Calculated properties

DFT-PBE run on ZrCo6Ge6 [P6/mmm] finished: length of lattice vector a = 5.068 angstrom, c = 7.779 angstrom, density = 8.451 g/cm³, mean distance to the closest neighbouring atom = 2.458 angstrom; vs lab value: a = 5.061, c = 7.808 Å (single crystal, X-ray diffraction), density = 8.45 g/cm³